Computed values

formula  symmetry  case  theory  remark  result
diffusion of the interstitial H along the coincidence interface of C54 TiSi2(001) with Ti-terminated TiN(111)  -  matched at 7:19 surface cells, rotated by 4.2°, TiN strained by -3.1% and -3.6%, with a the shortest axis and c the longest  GGA-PBEsol  the same calculation in r2SCAN missed its lab check; an idealized interface; not relaxed in its magnetic state; the interface was relaxed in a higher electronic state  barrier height for diffusive migration along [110] 1.11 eV; migration energy barrier for the in-plane direction perpendicular to [110] 1.11 eV; lowest activation energy for migration along the boundary minus that in the bulk 0.68 eV; migration barrier in the easiest direction minus the bulk's, plus the segregation energy -0.34 eV
diffusion of the pair of substitutional As and a vacancy on Si sites along the (011) twin boundary in C54 TiSi2  -  a < b < c  RPBE  not checked against measurements  barrier height for diffusive migration along [100] 1.31 eV; barrier height for diffusive migration along [01-1] 1.22 eV; lowest activation energy for migration along the boundary minus that in the bulk 0.52 eV; migration barrier in the easiest direction minus the bulk's, plus the segregation energy -0.05 eV
NbB2  P6/mmm  Ga migration by the vacancy mechanism, on Nb's site, paired with a vacancy of Nb  PBEsol on r2SCAN geometries  not checked against measurements; activation energies built on it missed their lab check  activation energy for migration within the (001) plane 4.81 eV; E<sub>m</sub> (3D), upper bound 8.34 eV; highest saddle-point energy for solute jumps, relative to the most stable solute–vacancy pair 4.81 eV
bromellite (BeO)  -  Li<sub>i</sub> diffusion, path: the lowest for long-range travel within one plane, charge +1  GGA-PBEsol  not checked against measurements  activation energy for migration 1.34 eV; migration volume ΔV<sub>m</sub> = ∂E<sub>m</sub>/∂P 3.8 Å^3; rate of change of the diffusion barrier with equibiaxial tensile strain in the (001) plane 47 meV/%; strain coefficient of the migration energy under uniaxial tension along [100] 17 meV/%
cubic ZrC  Fm-3m  vacancy-mediated migration of yttrium, on the Zr sublattice, in a pair with one Zr vacancy  PBEsol on r2SCAN geometries  not checked against measurements; a lower path may be missing; activation energies built on it missed their lab check  barrier to long-range 3D migration 4.95 eV; highest saddle-point energy for solute jumps, relative to the most stable solute–vacancy pair 3.54 eV
diffusion of the pair of substitutional C and a vacancy on Si sites in bulk C11b WSi2  -  -  GGA-PBEsol  not checked against measurements  diffusion barrier 1.92 eV
IrSi  Pnma  Mg migration by the vacancy mechanism, on Si's site, paired with a vacancy of Si, axes b < a < c  r²SCAN  not checked against measurements; an upper bound; activation energies built on it missed their lab check  energy barrier for migration parallel to [010] 1.29 eV; E<sub>m</sub> (3D), upper bound 2.04 eV; highest saddle-point energy for solute jumps, relative to the most stable solute–vacancy pair 0.31 eV
hexagonal NbSi<sub>2</sub>  P6<sub>2</sub>22  Ir<sub>i</sub> diffusion  optB86b-vdW on r2SCAN geometries  not checked against measurements  energy barrier for migration parallel to [100] 1.81 eV; barrier to long-range 3D migration 2.24 eV; formation energy of the highest transition state for Ir migration, referenced to bulk Ir 4.02 eV